YRuWO₆ (Pna2₁) was studied in DFT-r2SCAN, where its density equals 7.35 g/cm³, its E_hull (compound itself excluded from the hull) equals 51 meV per atom and its atomization energy per atom equals 6.37 eV atom⁻¹. Li₂PtSb (F-43m) was studied in DFT-r2SCAN, where its density equals 8.75 g/cm³, its E_hull (compound itself excluded from the hull) equals -21 meV per atom, its atomization energy per atom equals 3.57 eV atom⁻¹ and its electronic density of states at the Fermi level N(E_F) equals 0.30 per eV per atom. Within r2SCAN+rVV10, ZnSnN2 (P-4m2) is found to have a density of 6.59 g/cm³, an E_hull (compound itself excluded from the hull) of 10 meV per atom and an atomization energy per atom of 3.80 eV atom⁻¹. Within DFT-r2SCAN, ordered Mg₀.₂₅Cd₀.₇₅ (Pm-3m) is found to have a density of 7.07 g/cm³, an E_hull (compound itself excluded from the hull) of 5 meV per atom, an atomization energy per atom of 1.28 eV atom⁻¹ and an electronic density of states at the Fermi level N(E_F) of 0.34 per eV per atom. Bi2TeS2 (R-3m) was studied in DFT-r2SCAN, where its density equals 6.71 g/cm³, its E_hull (compound itself excluded from the hull) equals 24 meV per atom and its atomization energy per atom equals 2.90 eV atom⁻¹. Within DFT-r2SCAN, ThCN (C2/m) is found to have a density of 8.42 g/cm³, an E_hull (compound itself excluded from the hull) of 30 meV per atom and an atomization energy per atom of 7.26 eV atom⁻¹. CsCl-type CuBe was studied in DFT-r2SCAN, where its density equals 6.31 g/cm³, its E_hull (compound itself excluded from the hull) equals -2 meV per atom, its atomization energy per atom equals 3.96 eV atom⁻¹ and its electronic density of states at the Fermi level N(E_F) equals 0.23 per eV per atom. Within r2SCAN+rVV10, SnP2Se3S3 (R3) is found to have a density of 3.87 g/cm³, an E_hull (compound itself excluded from the hull) of 8 meV per atom and an atomization energy per atom of 3.39 eV atom⁻¹.